DFT results

When HfZrS2Te2 [Cm, monoclinic] is calculated with v2-sregTM, the theoretical bandgap is 0.0 eV.
When Mg6HgS6Se [R3m] is calculated with DD-r2SCANH+SOC, the theoretical bandgap is 3.0 eV.